Calculated properties

## tetragonal InAg$_{2}$MgBa(100) surface (space group No. 119), 4.5 Å film
r2SCAN results
remark: doubtful
density of states within about 0.2 eV of the Fermi level: 0.450 states/eV per atom

## VCr4Al, (101) film, about 8 Å thick, with W for the outermost Cr
WC results
density of states within about 0.2 eV of the Fermi level: 0.855 states/eV per atom

## orthorhombic NiHfGe$_{2}$ (space group No. 31)
PBEsol results
density of states within about 0.2 eV of the Fermi level: 0.388 states/eV per atom

## tetragonal BiNi$_{2}$LaAs(100) surface (space group No. 129), 4.4 Å film
PBEsol results
remark: doubtful: the cells may differ in a second way, such as a distortion that only some of them made, so their differences needn't come from the stated change
density of states within about 0.2 eV of the Fermi level: 0.708 states/eV per atom

## Zr$_{2}$CS MAX phase (space group No. 194)
PBEsol results
density of states within about 0.2 eV of the Fermi level: 0.213 states/eV per atom

## tetragonal FeMn$_{2}$V$_{3}$(101) surface (space group No. 123), 10.8 Å film
PBEsol results
density of states within about 0.2 eV of the Fermi level: 0.734 states/eV per atom
largest spin moment on one atom: 0.000 μB

## IrSn4 (space group P4/nbm), (100) surface, 12.7 Å film
TASK results
remark: doubtful
density of states within about 0.2 eV of the Fermi level: 0.445 states/eV per atom

## monoclinic PdVTe$_{4}$ (space group No. 8), 2D sheet, 2 layers
rVV10 results
density of states within about 0.2 eV of the Fermi level: 0.699 states/eV per atom
spin polarisation near the Fermi level: 35.53 %
largest spin moment on one atom: 1.046 μB

## Sc4Rh2NiGa (space group R-3m), (10-10) surface, 3.9 Å film
PBEsol results
density of states within about 0.2 eV of the Fermi level: 0.794 states/eV per atom

## monoclinic Ni$_{3}$FeP$_{2}$(110) surface (space group No. 15), 13.5 Å film
PBEsol results
density of states within about 0.2 eV of the Fermi level: 0.486 states/eV per atom

## monoclinic Zr$_{3}$Hf$_{2}$C$_{5}$(100) surface (space group No. 12), 9.5 Å film
PBEsol results
density of states within about 0.2 eV of the Fermi level: 0.480 states/eV per atom

## orthorhombic NiScSi$_{3}$ (space group No. 65)
HSE06 results
density of states within about 0.2 eV of the Fermi level: 0.204 states/eV per atom

## tetragonal Ni$_{3}$Pt(100) surface (space group No. 139), 9.0 Å film
SOGGA results
density of states within about 0.2 eV of the Fermi level: 1.656 states/eV per atom
spin polarisation near the Fermi level: -70.11 %
largest spin moment on one atom: 0.786 μB

## Sr2PdAg (space group Fm-3m), (110) surface, 10.6 Å film
rev-vdW-DF2 results
density of states within about 0.2 eV of the Fermi level: 0.494 states/eV per atom

## tetragonal AuRh$_{2}$Y$_{2}$(100) surface (space group No. 127), 3.6 Å film
PBEsol results
remark: doubtful
density of states within about 0.2 eV of the Fermi level: 0.625 states/eV per atom

## monoclinic Ta$_{2}$Y$_{2}$C$_{3}$(001) surface (space group No. 12), 10.9 Å film
r2SCAN+D3(BJ) results
density of states within about 0.2 eV of the Fermi level: 0.421 states/eV per atom